{"compound": "O1 Sn1", "space_group": "F-43m, cubic", "method": "LDA", "remark": "doubtful: it includes the strain energy of another functional's geometry", "energy relative to the Cmc21 phase [meV per atom]": 388.1}